Simulation summary

HSE06 with spin-orbit coupling where it matters, at 300 K predicts that ordered Mg0.5Zn0.5BeTe2 (Pc) (carriers: holes) has a m*_DOS,h (HSE06) of 0.49 m₀.
HSE06 gives zinc carbodiimide (ZnCN2) (P4122) a computed direct band gap of 4.40 eV.